Simulation summary

formula; space group; system; theory; remark; relative energy ΔE with respect to the most favorable terrace site [eV]
Ru; P6_3/mmc, #194; atomic S_ads on the (0001) face, S adsorbed at the A-type step (close-packed, square microfacet) of unreconstructed (01-19), steps alternating A/B, terraces 10.5 Å wide on average, 8.1 Å of step per S, coordinated to 2 Ru at the step foot, 2 at the step edge and 1 on the terrace; RPBE on rescaled PBEsol geometries; not checked against measurements; -0.17
Cu; Fm-3m, #225; atomic Si_ads on the (111) face, unreconstructed vicinal (557) surface with A-type steps (close-packed, square microfacet), terrace width 12.4 Å, one Si per 7.6 Å of step length, Si in the hcp hollow site at the terrace center, bound to 3 terrace Cu atoms; RPBE on rescaled PBEsol geometries; not checked against measurements; 0.03